First-principles data

Q: What does HSE06 give for monoclinic K₂H₂TeS (Cm)?
A: The ΔH_mix relative to KHTe (P1) and KHS (P1) is 9.504 meV atom⁻¹.